Formula & Space group & Method & Result & experimental value \\
\hline
orthorhombic intermetallic Sc₃Mg₂Tc & Cmmm & revTPSS & ρ_calc 3.73 g/cc; total DOS at the Fermi energy 0.81 per eV per atom & - \\
D022 TiAl3 & I4/mmm & r²SCAN & ρ_calc 3.42 g/cc; energy relative to competing phases 9 meV per atom; E_coh 4.30 eV/atom; total DOS at the Fermi energy 0.39 per eV per atom & density = 3.45 g/cm³ (D0_22) \\